Computed values

formula, space group, functional, remark, result
triclinic C₁₂H₁₉Cl₃O₃Si₂, P1̄, r2SCAN+rVV10, -, conduction-band effective mass 6.30 m₀
cubic Sc₂AgIn, Fm3̄m, r2SCAN, "metallic, and in good metals electrons carry most of the heat", bulk-to-shear modulus ratio 2.04; speed of sound (longitudinal) 4.70 km/s; shear sound velocity 2.56 km/s; average acoustic velocity 2.86 km/s; T_Debye 307 K; κ_min 0.71 W/m·K
triclinic C₂₄H₁₆HgMn₂N₄S₆Sb₂, P1̄, r2SCAN+rVV10, -, Bader volume averaged over S sites 30.7 Å3
perovskite EuScO₃, -, r2SCAN, -, C11 287 GPa; C12 121 GPa; C13 118 GPa; C22 270 GPa; C23 113 GPa; C33 268 GPa
Cu3O2F2, P21/c, r2SCAN+U, -, total magnetic moment per atom 0.00 μB/atom
NaCrPuO6, C2/c, r2SCAN+U, -, shortest Cr–O distance 1.63 Å; shortest Pu–O distance 1.79 Å; shortest Na–O distance 2.33 Å
Y6Au2S, P21/c, r2SCAN, -, atomic volume 27.2 Å3/atom
rhombohedral Li₂TcBr₆, R3̄, r2SCAN+rVV10, -, atomic volume 25.2 Å3/atom
tetragonal CuNiFeF₆, P4₂nm, r2SCAN+U, -, Bader volume averaged over Cu sites 9.3 Å3; Bader volume averaged over Ni sites 8.8 Å3; Bader volume averaged over Fe sites 9.2 Å3; Bader volume averaged over F sites 12.7 Å3
cubic NaBaBiZrO₆, F4̄3m, r2SCAN, -, energy separation between the two highest valence bands 0.00 eV
tetragonal BaAu₂Si₂, P4/nmm, r2SCAN, -, volume-normalized absorption cross section of a small nanosphere in water (400–700 nm) 21 μm²/μm³; volume-normalized absorption cross section of a small nanosphere in water (700–1350 nm) 7.1 μm²/μm³
BaSb2F12, P-1, GW (G0W0 from r2SCAN), -, calculated direct band gap 9.89 eV; spectral weight of the quasiparticle peak at the VBM 0.80; renormalisation factor Z at the conduction-band minimum 0.87; calculated band gap including spin-orbit coupling 9.89 eV; calculated min. direct gap (incl. SOC) 9.89 eV